Simulation summary

compound; case; functional; remark; W···O separation of the attacked centre and the leaving atom [angstrom]; distance between the attacked W and the O of the molecule [angstrom]; distance between the O of the molecule and the transferred H [angstrom]; distance d(O–H) between the leaving and transferred atoms [angstrom]
WO3 glass; reaction W-O + H2O → W-OH + H-O of one molecule with one W-O bond, at one 1.94 Å bond picked as typical, with the attacked W bonded to 6 O, and the leaving O to 2 W at an angle of 121° to the bond, at the transition state; r2SCAN+rVV10; "a learned potential made the glass; its cells are open ones, with large voids; the highest of 2 saddles; a higher saddle may lie on the way"; 2.98; 2.16; 1.00; 1.54